First-principles data

Compound  Space group  System  Method  Remark  Result
Ca-Y-Pt-In compound CaYPt4In2  P-6m2, No. 187  -  GGA-PBEsol  -  bulk resistivity at room temperature 16 μΩ cm
VRuCoSi3  R3m  +2% biaxial strain in the (0001) plane  GGA-PBEsol  doubtful: two programs disagree under PBEsol  N(E) within ~0.2 eV of E_F 1.027 states/eV per atom; E_strained − E_unstrained 9.349 meV per atom; mean in-plane stress (negative in compression) 2.443 GPa
niobium vanadium nitride (NbVN2)  Pmm2, No. 25  superlattice with 1/1 periodicity  RPA@r²SCAN  doubtful: it includes the strain energy of another functional's geometry  E_form -1.1 eV atom⁻¹
gold silver fluoride (AuAgF6)  R-3, No. 148  -  GGA-PBEsol  -  single-crystal elastic constant C33 31.22 GPa; single-crystal elastic constant C44 10.04 GPa; Voigt-Reuss-Hill Poisson ratio ν_VRH 0.279; polycrystalline P-wave velocity 2.187 km s⁻¹; transverse sound velocity v_t of the polycrystalline aggregate 1.211 km s⁻¹; Debye temperature from elastic constants 156.7 K
W-Ni compound WNi3  Pm-3m, No. 221  -  OFR2  -  E_form 0.1 eV atom⁻¹
Ir-Au compound Ir2Au  I4/mmm, No. 139  -  WC  -  N(E) within ~0.2 eV of E_F 1.063 states/eV per atom; mean Fermi velocity ⟨v_F⟩ 3.716 10⁵ m/s
W4VC5  P-6m2  -  r²SCAN-L  -  atomic volume 10 Å^3/atom
V-Rh compound VRh7  Fm-3m, No. 225  -  GGA-PBEsol  -  bulk resistivity at room temperature 10 μΩ cm
Hf-Ir-Co-Al compound HfIrCoAl  F-43m, No. 216  -  LDA  -  N(E) within ~0.2 eV of E_F 0.659 states/eV per atom; mean Fermi velocity ⟨v_F⟩ 3.239 10⁵ m/s; spin polarisation of the electronic states near the Fermi level -13.86 %
ordered ZnS0.25Se0.5Te0.25  Pmm2, No. 25  -  GGA-PBEsol  -  m_e* 0.10 mₑ
ordered Sc0.4In0.4Ga0.2N  R-3m, No. 166  -  r²SCAN  -  calculated lowest direct bandgap 2.195 eV
gold silver chloride (AuAgCl6)  P312, No. 149  [0001]–[1-100] shear strain: +2.25%  MACE-MPA-0 (machine-learned potential)  -  lowest Γ-point phonon frequency excluding acoustic modes (imaginary reported as negative) 57.46 cm⁻¹